When gaseous RuEt (name: ethylruthenium) is calculated with binary-encounter-Bethe (BEB) theory on Hartree-Fock orbitals with an ωB97M-V threshold (remark: not checked against measurements; a species has a lower, rearranged form), the total electron ionization cross section at 8 eV is 0.234 Å², the total electron ionization cross section at 10 eV is 0.940 Å², the total electron ionization cross section at 12 eV is 1.82 Å², the total electron ionization cross section at 15 eV is 3.46 Å² and the total electron ionization cross section at 20 eV is 6.27 Å². When the O atom (of those within 4 Å) whose 1s level changes most at an O vacancy (charge +2) in amorphous oxide of In and Zn in the atomic ratio 1:2 is calculated with LAK ΔSCF on r2SCAN geometries (remark: not checked against measurements; a learned potential made the glass; without the cell's charged background, about 0.2 eV higher per unit of positive charge; some sites aren't minima in HSE06; some sites include a lasting rearrangement of the glass), the O 1s core-level shift (CLS) averaged over 31 sites and referenced to the mean O binding energy in the defect-free film is 0.32 eV, the lowest O 1s core-level shift among 31 sites, relative to the mean O 1s binding energy of the defect-free film is -0.89 eV, the maximum ΔE_B(O 1s) over 31 sites, referenced to the mean for O in the defect-free film is 1.00 eV, the average O 1s BE shift for the 3 sites with 2 In and 1 Zn nearest neighbors (vs. the O mean in the defect-free film) is -0.04 eV, the average O 1s BE shift for the 8 sites with 2 In and 2 Zn nearest neighbors (vs. the O mean in the defect-free film) is 0.30 eV and the average O 1s BE shift for the 10 sites with 1 In and 3 Zn nearest neighbors (vs. the O mean in the defect-free film) is 0.46 eV. When one H atom captured by the N monovacancy in N3Ta4 in I4/mmm (minimum-energy V_N site, H neighbors: 6 Ta) is calculated with PBEsol on rescaled r2SCAN geometries (remark: not checked against measurements; a site further from the vacancy may bind it more), the ZPE-uncorrected E_bind(H_i–vacancy) with attraction taken as positive is -0.16 eV and the E_b(H–vacancy) for interstitial H (positive = bound, incl. r²SCAN ZPE) is -0.20 eV. We ran PBEsol on a single Cu adatom at an A step (with a square microfacet) of Hf(0001) and found that its energy change for attachment to the step from the lower terrace, relative to the terrace site is -0.502 eV. We ran RPBE//rev-vdW-DF2 on AlH(N(CH3)2)2* on Al/Ru-terminated RuAl(110) (remark: the same calculation in rev-vdW-DF2 missed its lab check on binding energies) and found that its Gibbs adsorption energy within the harmonic approximation at 200 °C and 10 Pa is -0.31 eV, its Gibbs adsorption energy within the harmonic approximation at 300 °C and 10 Pa is 0.01 eV and its Gibbs adsorption energy within the harmonic approximation at 400 °C and 10 Pa is 0.32 eV. When substitutional beryllium on the germanium site in rutile GeO2 is calculated with r2SCAN with HSE06 band edges (remark: a further charge may be stable), the max. stable charge state q is 0.00 e and the lowest stable charge state is -2 e. We ran r2SCAN on tantalum diffusing by the vacancy mechanism in AlOs in Pm-3m (starting from Ta_Os + V_Os, lowest-energy pair with Ta moved to the Al site) and found that its Q_B(Ta, TS) from Bader charge analysis is 1.23 e, its Ta magnetic moment at the saddle point is 0 μ_B, its saddle-point relaxation volume is 11.4 Å^3, its minimum Ta-Os distance at the transition state is 2.47 angstrom and its minimum Ta-Al distance at the transition state is 2.81 angstrom. We ran RPBE on rescaled r2SCAN geometries on iodine at an interstitial site in RhSi in Pnma (other low-energy position, I in place of a host Si pushed off-site, I neighbors Rh ×6 and Si ×3, I offset 0.10 Å from the nearest regular Si lattice site) (remark: not checked against measurements; the lowest interstitial has a host atom off its site, which may take a high barrier to reach; the small cell strains the interstitial, raising its energy) and found that its energy above the r2SCAN ground-state configuration (I coordinated by 6 Rh and 4 Si, host Si displaced from its lattice position, ZPE not included) is 0.04 eV. When the band of the bend of NH bonded to three Al (mixed with the Mo-O stretch of O bonded to Mo; the highest in wavenumber of 3 such; one mode per cell) at the reacting site after the step O-H* + MoO2Cl2 → O-MoO2Cl* + HCl on AlN(10-10) with all Al on-top sites singly occupied by OH and all N on-top sites by H (0.9 nm² supercell) is calculated with PBEsol (remark: not checked against measurements; the product may have lower forms; rough, from few k-points), the IR band intensity per simulation cell (sum over both field directions parallel to the surface) is 3.0 km/mol. When a 5-atom Nb cluster on bare GaAs(110) (lowest form found, unreacted with the surface) is calculated with rev-vdW-DF2 (remark: the same calculation in r2SCAN+rVV10 missed its lab check; an atom lies within the surface; a much lower form counts as reacted only by a slightly stretched bond; a larger cell may hold a lower, longer shape; rests on an intact structure that is metastable against reacting with the surface), the energy cost of splitting off one atom as an isolated adatom is 2.02 eV. When C on O's site next to La on Hf's site in monoclinic HfO2 in P21/c (charge +2, spin 1/2, on the O site with 3 Hf at a mean 2.08 Å, about C1 symmetry, nucleus: Hf with 7 O at 2.02 to 2.27 Å, 3.21 Å from the atom with the most spin) is calculated with PBEsol on HSE06 geometries (remark: the isotropic part lacks core polarization), the isotropic hyperfine coupling constant of ¹⁷⁷Hf is 33.7 MHz and the ¹⁷⁷Hf anisotropic hyperfine parameter b (A∥ = a + 2b) is 2.29 MHz. When an O atom (bonded to 1 In, 1 Ga and 2 Zn; 2.76 Å from the defect) at an O vacancy holding one H (charge -1; as H on metal; the missing O was bonded to 2 In, 1 Ga and 1 Zn; nearest metals In at 2.0 Å, In at 2.2 Å, Zn at 2.5 Å, Ga at 3.0 Å and Zn at 3.1 Å) in In-Ga-Zn oxide (amorphous, 2:1:3 metal atomic ratio) is calculated with HSE06 on r2SCAN geometries (remark: such values missed their lab check; a learned potential made the glass; metals trap two of the electrons, and in HSE06 such forms are almost never as stable as charge +1; the sign means little, as η is near 1), the C_Q (e²qQ/h) of ¹⁷O is 2.18 MHz. When a Hf atom (bonded to 3 N and 5 C) of intact adsorbed HfCp(NMe2)3 on adsorbate-free Al (111) facet (adsorbate coverage of 0.91 per nm²) is calculated with PBEsol ΔSCF on r2SCAN+rVV10 geometries (remark: its lab check passed, but had no case like this; its calibration, in a metal, may not carry over; the hole is probably overscreened in this small cell; a charge-transfer final state, so the main line may lie higher; less sure for a transition metal in a compound), the Hf 4f7/2 core-level binding energy relative to E_F (calibrated against one experimental peak) is 16.20 eV. When interstitial carbon diffusion in MoN in Pnma (kick-out configuration with C in place of N at the energy minimum, transport along the fastest axis [001]) is calculated with PBEsol + harmonic transition-state theory on rescaled r2SCAN geometries and vibrations (remark: not checked against measurements; a lower path may have been missed; most of the impurity would be trapped at vacancies, so a measured diffusivity would be lower; reaching this path from the most stable site may cost more), the log10 of the diffusion coefficient in m²/s at 100 °C is -52.1, the log10 of the diffusion coefficient in m²/s at 400 °C is -31.7, the log10 of the diffusion coefficient in m²/s at 800 °C is -22.3, the activation energy for diffusion from the Arrhenius slope at 400 °C is 3.38 eV and the log10 D_0 (D_0 in m²/s, T = 400 °C) is -6.4. When gaseous WCl4(OiPr)2⁻ (doublet, anion of: tetrachlorodiisopropoxotungsten) is calculated with ωB97X-D3(BJ), the energy of zero-point vibrations is 5.534 eV. We ran HSE06 on As4Cl2Cu4La5O4 in I4/mmm (DFT-r2SCAN optimised crystal structure) and found that its average carrier speed at the Fermi level is 6.12 ×10⁵ m/s. We ran PBEsol ΔSCF on r2SCAN+rVV10 geometries on a Ta atom (in a molecule with no bond to the surface; bonded to 5 N) of intact adsorbed Ta(NMe2)5 on clean (110) surface of NiAl (adsorbate coverage of 1.08 per nm²) (remark: not checked against measurements; a charge-transfer final state, so the main line may lie higher; less sure for a transition metal in a compound) and found that its core-level Ta 4f7/2 binding-energy shift (relative to Ta bonded to 5 N in gaseous Ta(NMe2)5, after adding the adsorbate-free surface's work function) is -0.28 eV. We ran RPBE//r2SCAN+rVV10 on the ligand transfer F* + TaCl5 → Cl* + TaFCl4, which hands Cl to a top Al atom (originally bonded to 3 O and 3 F) on fluorinated α-Al2O3(0001), with 15.3 F per nm² (1.37 nm² cell) (remark: not checked against measurements) and found that its adsorption energy before reaction (negative if bound) is 0.37 eV and its ΔE (separated reactants → separated products, most stable surface structure found) is 0.98 eV. When a regular Si-O bond near the interface of HfO2/nitrided SiO2 on Si(001) (1.4 Å into the amorphous SiO2 from interface 2, the first interface of SiO2 with HfO2, total charge 0, reaction: Si-O + H2 → Si-H + H-O) is calculated with HSE06 (remark: one path at one site in one model; an end point may not be fully relaxed; not checked against measurements), the reverse barrier is 0.58 eV. When Sc at the coincidence interface of Mo(110) with Ru(0001) (substituting on the most open Mo site, one solute atom per 1.05 nm², matched at 15:16 surface cells, rotated by 24.7°, Ru strained by 3% and 0.9%) is calculated with r2SCAN (remark: not checked against measurements; an idealized interface, with no sites tried inside the Ru), the E_seg relative to a substitutional site in bulk Mo (negative if bound) is -0.35 eV. When a free-standing (110) film of 8 cation layers cut from cubic (Fm-3m) ZrO2 (with 3 H2O taken up on each face per 36 Å² cell) is calculated with r2SCAN+rVV10 (remark: not checked against measurements; the film left that phase as it relaxed, and what it became depends on the search; some molecules are loosely bound and turn easily; sensitive to the arrangement of H), the average bond length d_avg of O coordinated to 3 metal atoms at the surface with lower E_vac is 2.09 angstrom, the average Bader charge of 3-fold cation-coordinated oxygen at the lower-vacuum-level surface is -1.31 e, the mean d(cation–OH) for OH bonded to 1 cation on the face with lower E_vac is 2.11 angstrom, the average net Bader charge of OH with 1 cation neighbor at the lower-vacuum-level surface is -0.69 e, the average cation–OH bond length for OH coordinated to 2 cations on the lower-vacuum-level face is 2.19 angstrom and the mean QTAIM charge of OH bonded to 2 cations at the surface with the lower vacuum energy level is -0.70 e. We ran LDA on rs-AlN with 8.33 cation% Sr and 8.33 cation% Sn (fully relaxed, single Al40Sr4Sn4N48 SQS) (remark: not checked against measurements) and found that its cell length a is 4.195 angstrom. We ran DD-PBE0 on oxygen vacancy in amorphous In–Si–Zn–O (In:Si:Zn = 3:1:2) (remark: a learned potential made the glass; not checked against measurements; in r2SCAN it would probably ionise first at most sites; a larger cell would probably lower r2SCAN's barrier at most sites) and found that its standard deviation over sites of the lowest single-hop vacancy migration barrier, charge 0 is 0.78 eV. We ran HISS on a pair made of substitutional beryllium on the gallium site and a gallium monovacancy in GaN (M_tot = 2 μ_B at q = -2, M_tot = 1 μ_B at q = -3) (remark: the pair isn't bound at some charges; such barriers missed their lab check, and real ones can be far lower) and found that its electron capture barrier E_b (classical, CCD, initial charge state q = -2) is 0.17 eV, its Marcus barrier for electron capture in charge state -2 is 0.19 eV and its Marcus hole-capture barrier, q = -3 is 1.22 eV. When an ordered monolayer of the alkyne C10H18 (R-C≡CH → RCC* + ½ H2, R = octyl) on Rh(111) (clean surface) (4.6 × 10¹⁴ molecules/cm², 2 per cell) is calculated with r2SCAN+rVV10 on rev-vdW-DF2 geometries (remark: not checked against measurements), the grafting energy per molecule from the vapour onto the ungrafted surface (favourable when negative) is -2.84 eV and the substrate work function before coating is 5.25 eV. When substitutional cerium on the aluminum site in Al7BN8 in Cm (chemically ordered alloy, 4b site, 4 N neighbors, mean bond length 1.90 Å) is calculated with r2SCAN with HSE06 band edges (remark: less sure for a partly filled d or f shell; the carriers may be the host's own; a charge may not be stable; the host's gap may be too narrow; not checked against measurements), the (−1/−2) thermodynamic transition level above the valence band edge is 4.77 eV and the (−1/−2) thermodynamic transition level below the conduction band edge is 0.31 eV. When the band of the symmetric N-H stretch of hydrogen-bonded NH2 bonded to Si (one mode per cell) at the reacting site after the step N-H* + Hf(MeCp)2Me(OMe) → N-Hf(MeCp)2(OMe)* + CH4 on β-phase Si3N4 (0001) surface with areal densities of 6.0 NH2/nm² and 6.0 NH/nm² (1.5 nm² supercell) is calculated with rev-vdW-DF2 (remark: not checked against measurements; the product may have lower forms), the absolute IR intensity A per cell (E-field perpendicular to the surface) is 0.2 km/mol. We ran HSE06 on a nitrogen dangling bond with two Si neighbours and one Ga neighbour plus an added F atom, near the interface of Si3N4 grown on the polar faces of Al0.25Ga0.75N (a-Si3N4, 1.1 Å from interface 1 on metal-polar Al0.25Ga0.75N(0001)) (remark: one site in one model; the site was built around H, so may be tight; a lower structure may be missing; the passivant doesn't stay bonded at the defect; the defect moves or rebonds away from this site; not checked against measurements) and found that its binding energy of F referenced to interstitial F (4.7 Å into the amorphous Si3N4), Fermi energy at mid-gap of Al0.25Ga0.75N, positive = bound is -1.73 eV and its E_b (>0 bound) vs. interstitial F at 4.7 Å in a-Si3N4, E_F = E_CBM(Al0.25Ga0.75N) is -2.28 eV. We ran r2SCAN on an O atom (bonded to 4 In; 2.76 Å from the defect) at interstitial H (charge +1; as a hydroxyl; nearest metals Zn at 2.3 Å, Zn at 2.3 Å, In at 2.5 Å, In at 2.6 Å and In at 2.7 Å) in amorphous oxide of In and Zn in the atomic ratio 5:1 (remark: such values missed their lab check; a learned potential made the glass; the sign means little, as η is near 1) and found that its C_Q (e²qQ/h) of ¹⁷O is -2.56 MHz and its η_Q is 0.93. We ran r2SCAN on an H atom (neighbours Ga at 1.61 Å (which has 3 O); nearest O at 2.68 and 2.79 Å) at an O vacancy holding one H (charge 0; as H on metal; the missing O was bonded to 2 In and 1 Ga; nearest metals Ga at 2.1 Å, In at 2.4 Å, In at 2.8 Å, In at 3.2 Å and In at 3.5 Å) in amorphous In-Ga-Zn oxide (In:Ga:Zn = 10:1:1) (remark: a learned potential made the glass; it may ionize in a larger cell; this form is never the stable one in HSE06) and found that its s-orbital spin population in the atom's PAW sphere is 0.008 electrons. We ran HSE06 on N on O's site next to a vacancy of O in ZrSiO4 in I41/amd (charge +2, spin 1/2, about Cs symmetry, nucleus: N with 1 Si at 1.77 Å and 2 Zr at 2.23 to 2.28 Å, part of the defect and with the most spin) and found that its smallest-magnitude principal value of the ¹⁴N hyperfine tensor is -13.0 MHz, its intermediate-magnitude principal value of the ¹⁴N hyperfine tensor is -14.5 MHz, its largest-magnitude principal value of the ¹⁴N hyperfine tensor is 104 MHz and its core-polarization contribution to the ¹⁴N isotropic hyperfine coupling constant is -39.7 MHz. We ran PBE0-D3(BJ)//ωB97X-D3(BJ) on the gas-phase oxygen transfer Mo(EtCp)2 + N2O → MoO(EtCp)2 + N2 (remark: the same calculation in ωB97M-V missed its lab check on activation energies; a far lower saddle may exist) and found that its enthalpy of the singlet transition state relative to the separated reactants at 298 K is -60.3 kJ mol⁻¹.